DFT results

- Cu2SnSTe2 (space group Cmc21): LDA (remark: doubtful: it includes the strain energy of another functional's geometry) formation energy -0.08 eV atom⁻¹
- Ag₂LaSrSi₂ (space group P-3m1, #164): PBEsol formation energy -0.49 eV atom⁻¹
- In₂WAsO₈ (space group Cmmm, #65): HSE06 formation energy -1.57 eV atom⁻¹
- ScTaO4 (space group Cmmm): r2SCAN formation energy -3.43 eV atom⁻¹
- Ag2TlBSe4 (space group I-4): LDA formation energy -0.09 eV atom⁻¹
- ZrWSi (space group Fmmm): PET-OMat-S (machine-learned potential) formation energy -0.43 eV atom⁻¹
- CsSiH₃ (space group P2₁/m, #11): SCAN+rVV10 formation energy -0.23 eV atom⁻¹
- Al₂ScLuO₆ (space group R3, #146): r2SCAN formation energy -3.54 eV atom⁻¹